Simulation summary

| Compound | Space group | Functional | Refractive index at long wavelengths | Electronic permittivity | Refractive index at 589 nm | Birefringence at long wavelengths | Birefringence at 589 nm | Onset of direct absorption at 1 per μm [eV] |
|---|---|---|---|---|---|---|---|---|
| orthorhombic SrLaON | Pmma | r2SCAN shifted to the HSE06 gap | 2.22 | 4.91 | 2.41 | 0.302 | 0.451 | 2.44 |